Computed values

Q: What does LAK on r2SCAN geometries give for an O atom (bonded to 1 In, 1 Ga and 1 Zn; 3.38 Å from the defect) at an O vacancy holding two H (charge 0; as two H on metals; the missing O was bonded to 2 In and 1 Ga; nearest metals Ga at 1.9 Å, In at 2.0 Å, In at 2.5 Å, Zn at 3.1 Å and Ga at 3.4 Å) in amorphous InGaZnO4 generated with a cooling rate of 3 K/ps (remark: such values missed their lab check; a learned potential made the glass)?
A: The ¹⁷O quadrupole coupling C_Q (eQV_zz/h) is 5.25 MHz.